When MoNi3Ge2Si2 in Amm2, orthorhombic is calculated with GGA-PBEsol, the formation energy is -0.26 eV/atom.

We ran MACE-MPA-0 (machine-learned potential) on NiCu3Al3 in R3m, rhombohedral and found that its lowest optical phonon at the zone centre (negative if imaginary) is 56.06 cm⁻¹.

We ran GGA-PBEsol on Ti5Cu4Al in P4/mmm, tetragonal and found that its density of states within about 0.2 eV of the Fermi level is 1.183 states/eV per atom.

When Be2Sn2P3As in C2 is calculated with GW (G₀W₀@HSE06), the calculated band gap is 1.71 eV.

We ran r²SCAN on KFeSe2 in C2/c, monoclinic (-1.5% biaxial strain in the (001) plane) and found that its net magnetic moment is 0.00 μB/atom.

When Ga4As3Bi in P-43m is calculated with DFT-LDA, the volume is 24.6 Å³/atom.

When Co4IrPtNi2Al8 in Fmm2 (on the lattice of Ru4IrPtNi2Al8) is calculated with GGA-PBEsol, the density of states within about 0.4 eV of the Fermi level is 0.524 states/eV per atom, the spin polarisation near the Fermi level is 3.27 % and the largest spin moment on one atom is 0.592 μB.

We ran r²SCAN on GaSc7N8 in R-3m, rhombohedral and found that its calculated band gap is 0.55 eV.